Computed values

Task: estimate the LDA+SOC result for MnAlSn (I4mm).
Answer: calculated band gap 0.24 eV